formula	space group	case	theory	tensile surface stress τ averaged over in-plane directions [N/m]
Al2Co3Si(1 0 3)	P4/mmm, tetragonal	outermost layer Al2Co3Si, subsurface Al2Co3Si	r²SCAN	2.9
Chevrel-phase Mo6TlS8(11-20)	-	outermost layer S, subsurface MoS	r²SCAN	0.8
Y4C7	P21/c	(10-2) surface, ending in C over YC, C and Y	r²SCAN	1.3
Ca6Sn2Ge	P-62m	(10-10) surface, ending in Ca over Sn	r²SCAN	0.0
magnesium tetraboride (MgB4)	Pnma, orthorhombic	(1 0 1) slab, outermost layer 2 B, subsurface B	r²SCAN	1.5
ReYbSr2O6(1 1 0)	Fm-3m, cubic	outermost layer 2 O, subsurface Sr2YbReO2	r²SCAN	0.7
TiW7	P4/mmm	(101) surface, ending in half a plane of TiW over 2 W	r²SCAN	2.4
TaLiO2(10-12)	P6_3/mmc, hexagonal	outermost layer O, subsurface Ta	r²SCAN	2.0